Compound	Space group	Functional	Result
C2 N4 Zr1	P4<sub>2</sub>/mnm	r²SCAN	density 2.32 g/cm^3; E<sub>coh</sub> 6.27 eV atom⁻¹
C3 Mo2 Nb2	C2/m	r²SCAN	density 8.10 g/cm^3; energy above the convex hull of competing phases 41 meV per atom; E<sub>coh</sub> 7.10 eV atom⁻¹; density of states at the Fermi energy 0.47 per eV per atom